DFT results

Q: What does PET-MAD-S 1.6 (machine-learned potential) give for SrCuZn2Sn [Imm2]?
A: The atomic volume is 21.0 Å³/atom.

Q: What does r²SCAN give for InAu2Sb [R-3m]?
A: The frequency of the lowest Γ-point optical mode (negative values denote imaginary frequencies) is 80.37 cm^-1.

Task: estimate the LDA result for Ru2AlNi [Pmm2].
Answer: mean density of states in a window of roughly ±0.2 eV centred on EF 0.661 states/eV per atom and ⟨vF⟩ 3.280 10⁵ m/s

Q: What does SCAN give for In4GaAsSb4 [R3m]?
A: The calculated Eg is 0.00 eV.

Measurements on unstrained LiTaO3 (R3c) find a band gap of 4.6 eV.
Q: What does DD-PBE0 give for ferroelectric LiTaO3 [R3c] (-3% uniaxial strain along [0001])?
A: The calculated Eg is 5.84 eV.

Q: What does TASK give for InGaAlN3 [Pmm2]?
A: The average electron effective mass is 0.21 m_e.

Task: estimate the r²SCAN result for HgZn2Se3 [Imm2].
Answer: ΔHf -0.64 eV/atom

Task: estimate the PET-OMAD-S (machine-learned potential) result for Ti2Cr [Cmcm].
Answer: frequency of the lowest Γ-point optical mode (negative values denote imaginary frequencies) 127.2 cm^-1